First-principles data

| Crystal | Space group | Case | observed | Method | Remark | Result |
|---|---|---|---|---|---|---|
| hexagonal InGaO3 | P63/mmc, No. 194 | Rh(In) center, 1 of 6 replaced | - | r2SCAN | - | lattice parameter along the a axis 3.310 Å; lattice parameter c 12.01 Å; mean dopant-site bond length (CN = 6) 2.068 Å; ΔV_atom/V_atom -1.653 % |
| orthorhombic SrSnO3 | Pnma, No. 62 | Y(Sr) center, 1 of 8 replaced | - | r2SCAN+D3(BJ)-ATM+SOC | - | substitutional energy -0.25 eV |
| AuAg12Sn6 | R-3, No. 148 | - | - | BEEF-vdW | - | density of electronic states g(E) within roughly 0.4 eV on either side of the Fermi level 0.313 states/eV per atom |
| LaRhSb2 | P4/nmm | (101) surface, 12.0 Å film | - | HSE06 | doubtful: it includes the strain energy of another functional's geometry | surface energy σ 0.68 J m⁻² |
| CaAu3Al7 | R-3c, No. 167 | V(Ca)⁰ center, relative to the pure elements, supercell of 44 atoms | - | PET-OMat-S (machine-learned potential) | - | E_form 2.83 eV |
| ZnCo5Al3Si6 | C2/m, No. 12 | dopants on nearby sites | - | r2SCAN | doubtful | pair interaction energy (negative = attractive) 1.073 eV |
| PdWP2 | P63/mmc, No. 194 | As(P) center, 1 of 16 replaced | - | HSE06 | - | density of electronic states g(E) within roughly 0.4 eV on either side of the Fermi level 0.184 states/eV per atom |
| SnZnHg2S4 | P-42m, No. 111 | - | - | PBEsol | - | formation energy -0.30 eV per atom |
| Ca2Cu3Al | P63/mmc, No. 194 | - | - | HSE06 | - | density of electronic states g(E) within roughly 0.4 eV on either side of the Fermi level 0.375 states/eV per atom |
| VIr3 | Pm-3m, No. 221 | Fe(V) center, 1 of 8 replaced | - | PBEsol | - | density of electronic states g(E) within roughly 0.4 eV on either side of the Fermi level 0.678 states/eV per atom; spin polarization ratio near the Fermi energy 4.54 %; total spin moment ms of the cell 4.124 Bohr magnetons; largest single-site spin moment (m_max) 2.980 Bohr magnetons |
| MnO | P42/mmc, No. 131 | - | - | LDA+U | - | net spin moment 2.14 μB per atom |
| TlSe-type InGaSe2 | I4/mcm | neutral In vacancy, 32-atom cell | - | SOGGA | doubtful: a reported test of magnetic order or of stability may not show what is said of it | density of electronic states g(E) within roughly 0.4 eV on either side of the Fermi level 0.243 states/eV per atom |
| TiMn2Sb | Fm-3m, No. 225 | - | - | r2SCAN | doubtful | volume per atom 16.1 Å3/atom |
| Ti5Mn4Co | P4/mmm, No. 123 | (110) slab, t_film = 6.2 Å | - | r2SCAN | doubtful | work function 4.43 eV |
| Y3Pt2Zn9 | C2/m, No. 12 | V(Zn)⁰ center (9-fold site), relative to the pure elements, supercell of 28 atoms | - | r2SCAN | - | E_form 1.10 eV |
| Ir2ZnGa | Fm-3m, No. 225 | Si(Ga) center, 1 of 8 replaced | - | HSE06 | - | density of electronic states g(E) within roughly 0.4 eV on either side of the Fermi level 0.195 states/eV per atom |
| Hf3Ir5B2 | P4/mbm, No. 127 | Pd(Ir) center (12-fold site), 10% Pd doping | - | optB88-vdW | - | density of electronic states g(E) within roughly 0.4 eV on either side of the Fermi level 0.389 states/eV per atom |
| Sc2Cu3Ga | R-3m, No. 166 | Al(Ga) center, 1 of 4 replaced | - | HSE06 | - | substitutional energy 0.01 eV |
| Ba2CaUO6 | P21/c | neutral Ba-on-U antisite, 40-atom cell | - | r2SCAN | - | calculated E_gap (HOMO-LUMO) 0.042 eV |
| MgPd6Zn5 | Cmmm, No. 65 | - | - | r2SCAN | - | density of electronic states g(E) within roughly 0.4 eV on either side of the Fermi level 0.247 states/eV per atom |
| CoCu3Al5 | C2, No. 5 | Pb(Al) center (next to 4 Cu), 1 of 20 replaced | - | TM | doubtful: the run may have ended in a false, metastable or unconverged electronic or spin state | density of electronic states g(E) within roughly 0.4 eV on either side of the Fermi level 0.548 states/eV per atom; spin polarization ratio near the Fermi energy -35.51 %; total spin moment ms of the cell 5.047 Bohr magnetons; largest single-site spin moment (m_max) 1.337 Bohr magnetons |
| Ti4AuAg | P4/mmm, No. 123 | - | - | PBEsol | - | density of electronic states g(E) within roughly 0.4 eV on either side of the Fermi level 0.778 states/eV per atom |
| InGa3N2As2 | Cm, No. 8 | (010) slab, t_film = 7.2 Å | - | r2SCAN+D3(BJ) | - | electron affinity 4.40 eV |
| SrCaMgP2 | Cmc21 | - | - | r2SCAN+D3(BJ) | - | average electron effective mass 0.36 m0 |
| wolframite-type MgWO4 | P2/c, No. 13 | (001) slab, t_film = 7.4 Å | bulk MgWO4 (wolframite, P2/c): band gap 4.06 eV (direct, optical absorption) | PBE0@PBE | - | calculated lowest direct bandgap 5.435 eV |
| Ba2Al3GaSe8 | Pm, No. 6 | - | - | r2SCAN | - | volume per atom 29.3 Å3/atom |
| VRuRhZn | F-43m | (110) surface, 6.3 Å film | - | r2SCAN | - | work function 4.70 eV |
| Hf4C2AsTe | P-6m2, No. 187 | (11-20) slab, t_film = 8.6 Å | - | r2SCAN | - | surface energy σ 1.89 J m⁻² |
| Zr11TiPdIn3 | P4mm, No. 99 | - | - | HSEsol | - | density of electronic states g(E) within roughly 0.4 eV on either side of the Fermi level 0.826 states/eV per atom |
| AgCuAlInTe4 | I-4, No. 82 | - | - | SOGGA | - | shear modulus (VRH average) 18.60 GPa; Young's modulus E in the Hill approximation 49.95 GPa; formation energy referenced to the I-42m phases of AgCuAl2Te4 and AgCuIn2Te4 -2.400 meV/atom; Hill-averaged Poisson ratio 0.343; longitudinal wave velocity of the polycrystalline aggregate 3.652 km s⁻¹; aggregate shear-wave velocity VS 1.787 km s⁻¹ |
| GaAl2BP4 | P3m1 | Si substituting for B, 1 in 4 | - | SCAN | - | calculated largest gap near EF 0.362 eV; calculated E_gap (HOMO-LUMO) 0.000 eV |
| Ga3BAs4 | P1, No. 1 | As(Ga)⁰ center (site 2 of 3), relative to the pure elements, supercell of 32 atoms | - | PBEsol | - | E_form 2.14 eV |